RbCuCoF₇ (P-1, no. 2)
functional: r²SCAN+U
mass density: 4.18 g/cm3
energy above the lowest-energy combination of other phases: 7 meV/atom

erbium niobate (ErNbO₄) (C2/c, no. 15)
functional: DFT-HSE06
mass density: 7.50 g/cm3
energy above the lowest-energy combination of other phases: -97 meV/atom

Sr₂IrH₅ (I4mm, no. 107)
functional: r²SCAN+rVV10
mass density: 5.66 g/cm3
energy above the lowest-energy combination of other phases: -43 meV/atom
cohesion energy: 3.60 eV atom⁻¹
observed: Sr2IrH5 (fluorite-type metal lattice, Fm-3m): density 5.46 g/cm³

RhI2Br (C2/m)
functional: r²SCAN+rVV10
mass density: 5.92 g/cm3
energy above the lowest-energy combination of other phases: 4 meV/atom
cohesion energy: 2.97 eV atom⁻¹

CaZn₂Ge₂ (I4/mmm, no. 139)
functional: DFT-r2SCAN
mass density: 5.47 g/cm3
energy above the lowest-energy combination of other phases: 22 meV/atom
cohesion energy: 2.93 eV atom⁻¹
total density of states (TDOS) at E_F: 0.21 per eV per atom

La₃Br₇ (Im-3m, no. 229)
functional: r²SCAN+U
mass density: 5.17 g/cm3
total density of states (TDOS) at E_F: 0.242 per eV per atom

TlCd₄AsSe₄ (Imm2, no. 44)
functional: r²SCAN+rVV10
mass density: 6.02 g/cm3
energy above the lowest-energy combination of other phases: 55 meV/atom
cohesion energy: 2.69 eV atom⁻¹

RhPtBi₄ (Cm, no. 8)
functional: DFT-r2SCAN
mass density: 12.04 g/cm3
energy above the lowest-energy combination of other phases: 61 meV/atom
cohesion energy: 3.56 eV atom⁻¹
total density of states (TDOS) at E_F: 0.50 per eV per atom

NiPI₇ (P6₃, no. 173)
functional: DFT-r2SCAN
mass density: 4.07 g/cm3
energy above the lowest-energy combination of other phases: 34 meV/atom
cohesion energy: 2.02 eV atom⁻¹

Cs₃NiO₂ (Pnnm, no. 58)
functional: r²SCAN+rVV10
mass density: 4.97 g/cm3
cohesion energy: 3.31 eV atom⁻¹

NaMgIrH6 (P3m1)
functional: DFT-r2SCAN
mass density: 4.42 g/cm3
cohesion energy: 3.06 eV atom⁻¹

CsCuO (Cmcm, no. 63)
functional: DFT-PBE
mass density: 4.30 g/cm3
energy above the lowest-energy combination of other phases: -64 meV/atom
cohesion energy: 3.42 eV atom⁻¹

MgNiFeO₄ (C2/m, no. 12)
functional: r²SCAN+U
mass density: 4.63 g/cm3
total density of states (TDOS) at E_F: 0.094 per eV per atom

Li₃Ni₂SbO₆ (C2/m, no. 12)
functional: DFT-PBE
mass density: 5.11 g/cm3
energy above the lowest-energy combination of other phases: 49 meV/atom
cohesion energy: 4.43 eV atom⁻¹

Ru₃ZnP₂ (P-4m2, no. 115)
functional: DFT-r2SCAN
mass density: 8.41 g/cm3
cohesion energy: 4.87 eV atom⁻¹
total density of states (TDOS) at E_F: 0.50 per eV per atom

PtAuSn₃Sb₃ (P-1, no. 2)
functional: DFT-r2SCAN
mass density: 8.58 g/cm3
energy above the lowest-energy combination of other phases: -13 meV/atom
cohesion energy: 3.56 eV atom⁻¹
total density of states (TDOS) at E_F: 0.10 per eV per atom